Simulation summary

CuPd2V, (110) surface slab, approximately 8 Å thick, with Au on the outermost Cu sites / HSE / computed energy gap: 0.00 eV
Cu4Ag (P4/mmm), (101) surface plane, film 10.6 angstroms in thickness / HSE / N(E) within ~0.2 eV of EF: 0.236 states/eV per atom
NiIrBaSi2 (I-4m2) / OFR2 / N(E) within ~0.4 eV of EF: 0.537 states/eV per atom
Cd2Ge2PBi3 (C2) / GGA-PBEsol / calculated density: 6.976 g cm⁻³ / mean nearest-neighbour (NN) spacing: 2.551 Å / cell length a: 13.46 Å / b-axis length: 6.441 Å / cell length c: 6.241 Å / β angle of the conventional unit cell: 115.2 degrees
double perovskite strontium aluminum tantalate (Fm-3m), In-on-Al substitution (InAl), sublattice concentration 1/4 / PET-OMat-S (machine-learned potential) / energy of substitution: 4.73 eV
W2NbS3Se3 (Cm) / r²SCAN+D3(BJ) / N(E) within ~0.4 eV of EF: 0.309 states/eV per atom
CuScY (P31m), neutral Y vacancy defect (VY), 27-atom host supercell, chemical potentials taken from the elemental phases / GGA-PBEsol / formation enthalpy: 2.79 eV
InCo4Se8 (I-4m2), P-on-Se substitution (PSe) (3-fold site), sublattice concentration 1/16 / r²SCAN-L / N(E) within ~0.4 eV of EF: 0.556 states/eV per atom
V3SnO8 (P1), Ga substituting for V (site 3 of 3), 1 in 9 / HSE / computed max. energy gap near EF: 2.314 eV / computed energy gap between occupied and unoccupied states: 2.314 eV / total spin magnetic moment of the cell: 7 μ_B / largest local spin magnetic moment μ_spin: 0.871 μ_B
NaSr3Be3B3O9F4 (R3m), neutral F interstitial, 46-atom cell, from the pure elements / SevenNet-l3i5 (machine-learned potential) / formation enthalpy: -1.13 eV
BiSnAu3In4 (P3m1), Cd-on-In substitution (CdIn) (site 2 of 4), sublattice concentration 1/16 / HSE / energy of substitution: 0.02 eV
SnGa2ZnN4 (I-4), neutral O interstitial defect (O(i)), simulation box of 40 atoms / r²SCAN / computed max. energy gap near EF: 0.936 eV / computed energy gap between occupied and unoccupied states: 0.936 eV
cobalt monosilicide (Pnma), (100) surface plane, film 5.3 angstroms in thickness / r²SCAN+rVV10 / net magnetic moment μ: 0.56 μ_B/atom
MgHgSe2 (I-42d), (110) surface, 4.2 Å film / HSE / mean nearest-neighbour (NN) spacing: 2.525 Å / z_max − z_min of the slab's atomic positions: 2.632 Å / smallest interatomic separation: 2.502 Å
dihafnium silicide (I4/mcm), (100) surface plane, film 6.5 angstroms in thickness / GGA-PBEsol / work function Φ: 2.99 eV
yttrium selenide fluoride (P63/mmc), (11-20) surface plane, film 5.9 angstroms in thickness / rev-vdW-DF2 (remark: doubtful: it includes the strain energy of another functional's geometry) / surface formation energy: 1.02 J m-2